DFT results

SiOCH(CH3)2 adsorbed on Si/Ti-terminated Ti5Si3(0001); rev-vdW-DF2 (remark: the program warned about an electronic state); shortest bond from adsorbate O to surface Ti 2.08 Å; shortest bond from adsorbate Si to surface Ti 2.41 Å; shortest bond from adsorbate Si to surface Si 2.82 Å; C-C bond length within the adsorbate 1.52 Å; C-O bond length within the adsorbate 1.47 Å; O-Si bond length within the adsorbate 1.74 Å